In2GeSe4 (C2/m), (100) surface | r2SCAN+rVV10 | ionization energy: 5.21 eV
C1 Cu1 Ge1 (P3) | DFT-r2SCAN (remark: the magnetic order is undecided) | largest atomic moment: 0.22 μB | magnetisation: 0.01 T | size of the spin polarisation at Fermi level: 0.00 %
Fe2O(AsF6)4F (Pmc21) | r2SCAN+U+rVV10 | volume: 13.1 Å³/atom
Cr1 N2 Ti1 (R-3m) | DFT-PBEsol | bulk modulus: 296 GPa
Mg1 Mn1 Ta2 (P4/mmm) | DFT-r2SCAN | energy of formation: 0.01 eV/atom
(101)-oriented Cd1 Hg1 P4 Si2 surface (I-4) | r2SCAN+rVV10 | surface energy: 0.95 J/m2
Cu5 Ir3 (P4/mmm) | DFT-r2SCAN | density: 14.78 g/cm³ | energy above competing phases: 32 meV/atom | cohesive energy: 5.07 eV/atom | states at Fermi level: 0.50 per eV per atom
Ba1 Mg3 O4 (Pmn21) | DFT-r2SCAN | volume: 12.6 Å³/atom
B1 C2 Li1 O6 (C2) | DFT-HSE06 | calculated band gap: 7.91 eV
O2 Sc1 Sr1 (Pmn21) | DFT-r2SCAN | density: 3.74 g/cm³ | energy above competing phases: 84 meV/atom | cohesive energy: 5.98 eV/atom | states at Fermi level: 0.09 per eV per atom
NaMgSb (F-43m) | DFT-r2SCAN | largest longitudinal piezoelectric stress coefficient: 0.65 C/m² | largest longitudinal piezoelectric strain coefficient: 14.2 pC/N | largest longitudinal piezoelectric voltage coefficient: 117.8 mV m/N | largest piezoelectric shear coefficient: 24.6 pC/N | hydrostatic piezoelectric coefficient: 0.0 pC/N | largest coupling of a longitudinal thickness vibration: 5.7 %
Ag1 F12 Hg2 O2 Si2 Tl1 (P1) | HSEsol | calculated least direct gap: 1.96 eV | calculated band gap with spin-orbit coupling: 1.83 eV | density: 7.10 g/cm³ | energy above competing phases: 45 meV/atom
Ag2 In1 O6 Sb1 (Ibca) | r2SCAN+rVV10 | energy of formation: -1.06 eV/atom
B2 Co1 O4 (C2/c) | r2SCAN+U | shear modulus: 104 GPa | Young's modulus: 265 GPa
Ga2 Sr2 Te5 (Pbca) | DFT-r2SCAN | energy of formation: -1.04 eV/atom
B2 Mn1 Nb2 (P4/mbm) | DFT-PBEsol | shear modulus: 191 GPa | Young's modulus: 466 GPa